Simulation summary

Compound, Case, Method, Remark, EV − EF [eV], εc − εF [eV]
heavily In-doped Si3Ge (P-4m2) with 1.04% substitution on the Si sublattice (3.8×10²⁰ cm⁻³), "ordered alloy, periodic array of neutral dopants, site beside 2 Si and 2 Ge, at the undoped r2SCAN lattice, site symmetry mm2, no spin-orbit coupling", TASK on r²SCAN geometries, "not checked against measurements; another form is close in energy, and other methods may prefer it", 0.186, 0.834